Computed values

Hf₃Zr₂N₅ in No. 166 (at 4 GPa) was studied in r²SCAN, where its calculated band gap equals 0.00 eV. CoFe₃ in No. 123 (+1.5% biaxial strain in the (001) plane) was studied in LAK, where its density of states within about 0.2 eV of the Fermi level equals 0.304 states/eV per atom, its mean Fermi velocity equals 6.508 10⁵ m/s, its spin polarisation near the Fermi level equals -27.37 % and its largest spin moment on one atom equals 2.840 μB.